Calculations on chalcopyrite copper indium disulfide with r2SCAN+rVV10 yield a net spin moment of 0.00 Bohr magnetons per atom.